First-principles data

Li3Ti4O8 (R-3m) by r2SCAN -> Q_LSP (−ε′/ε″) at 555 nm 0.00, reflectance R at λ = 555 nm 10 %
NiF3 (Fd-3m) by r2SCAN -> Q_LSP (−ε′/ε″) at 555 nm 0.00, reflectance R at λ = 555 nm 9 %